formula  space group  system  functional  remark  DMFT plasma energy from the partial conductivity sum rule with a cutoff of 0.5 eV [eV]
AlTi2V2N3  P63/mmc  -  r²SCAN+DMFT at 600 K with no U on the anions, paramagnetic, from the conductivity under 0.5 eV  -  3.12
MnZn8  I4/mmm  double counting: fixed, kelvin: 600, wavelength: 250  r²SCAN+DMFT at 600 K with a fixed double counting, paramagnetic, from the conductivity under 0.5 eV  -  5.81
Ti6SiN4  Cmcm  -  r²SCAN+DMFT at 600 K with no U on the anions, paramagnetic, from the conductivity under 0.5 eV  -  4.30
HfTiN  Cmmm  -  r²SCAN+DMFT at 600 K with no U on the anions, paramagnetic, from the conductivity under 0.5 eV  -  4.07
YCoSn  Pnma  -  r²SCAN+DMFT at 600 K with a fixed double counting, paramagnetic, from the conductivity under 0.5 eV  -  3.15
Ti4CrBi2  I4/mcm  double counting: fixed, kelvin: 600, wavelength: 365  r²SCAN+DMFT at 600 K with a fixed double counting, paramagnetic, from the conductivity under 0.5 eV  -  2.25
Fe9O10  P-1  double counting: fixed, bands: pbesol, kelvin: 600, wavelength: 633  PBEsol+DMFT at 600 K with no U on the anions and a fixed double counting, paramagnetic, from the conductivity under 0.5 eV  as a metal, which may be false  1.83
inverse Heusler Fe2CoGa  -  -  r²SCAN+DMFT at 600 K with a fixed double counting, paramagnetic, from the conductivity under 0.5 eV  -  3.48
NaNiCo3O8  C2/m  -  PBEsol+DMFT at 600 K with no U on the anions, paramagnetic, from the conductivity under 0.5 eV  as a metal, which may be false  1.43
Mn2Fe3Al4  P-3m1  -  r²SCAN+DMFT at 600 K with a fixed double counting, paramagnetic, from the conductivity under 0.5 eV  -  3.79
Ti8N5  P-4m2  -  r²SCAN+DMFT at 600 K with no U on the anions, paramagnetic, from the conductivity under 0.5 eV  -  3.95
YIr2O6  P-31m  -  r²SCAN+DMFT at 600 K with no U on the anions, paramagnetic, from the conductivity under 0.5 eV  as a metal, which may be false  2.46
GaTi4N3  P63/mmc  double counting: following, bands: r2scan, kelvin: 600, wavelength: 5000  r²SCAN+DMFT at 600 K with no U on the anions, paramagnetic, from the conductivity under 0.5 eV  -  3.54
Ti2GeN  P63/mmc  -  r²SCAN+DMFT at 600 K with no U on the anions, paramagnetic, from the conductivity under 0.5 eV  -  5.45
FeCo3Ge  P213  double counting: fixed, bands: r2scan, kelvin: 600, wavelength: 5000  r²SCAN+DMFT at 600 K with a fixed double counting, paramagnetic, from the conductivity under 0.5 eV  -  4.56
Mn4FeGe3  P-31m  -  r²SCAN+DMFT at 600 K with a fixed double counting, paramagnetic, from the conductivity under 0.5 eV  -  3.38
InIrO4  P21/c  -  r²SCAN+DMFT at 600 K with no U on the anions, paramagnetic, from the conductivity under 0.5 eV  -  2.82
Mn2Fe5Al  I4/mmm  -  r²SCAN+DMFT at 600 K with a fixed double counting, paramagnetic, from the conductivity under 0.5 eV  -  4.86
Tb2FeCo2  Immm  -  r²SCAN+DMFT at 600 K with a fixed double counting, paramagnetic, from the conductivity under 0.5 eV  -  4.09
Fe2MnAl  I4/mmm  -  r²SCAN+DMFT at 600 K with a fixed double counting, paramagnetic, from the conductivity under 0.5 eV  -  4.28
TlNi2SbO6  R3  -  r²SCAN+DMFT at 600 K with no U on the anions, paramagnetic, from the conductivity under 0.5 eV  as a metal, which may be false  0.72
Mn7Fe  Im-3m  double counting: fixed, bands: r2scan, kelvin: 600, wavelength: 5000  r²SCAN+DMFT at 600 K with a fixed double counting, paramagnetic, from the conductivity under 0.5 eV  -  4.53
ScTi4N5  C2/m  double counting: following, bands: r2scan, kelvin: 600, wavelength: 5000  r²SCAN+DMFT at 600 K with no U on the anions, paramagnetic, from the conductivity under 0.5 eV  -  6.00
ordered Hf0.5Ti2.5N2  C2/m  -  r²SCAN+DMFT at 600 K with no U on the anions, paramagnetic, from the conductivity under 0.5 eV  -  3.96